DFT results

r²SCAN predicts that ScZr2Ag [P4mm] has a density of states at the Fermi level of 0.75 per eV per atom. r²SCAN predicts that Sc3AlSi2 [Immm, No. 71] has a mean Sc Bader volume of 12.0 Å³, a mean Al Bader volume of 15.6 Å³ and a mean Si Bader volume of 30.5 Å³.